Computed values

Formula & Functional & Result \\
\hline
H3CO–Si(O)–O–Si–SH surface dimer at +1% strain & GGA-PBE & strain plus steric repulsion energy 0.48 eV per dimer \\
Cl–Si–Si–H dimers at +0.5% strain & GGA-PBE & strain plus steric repulsion energy 0.05 eV per dimer; IE 5.29 eV \\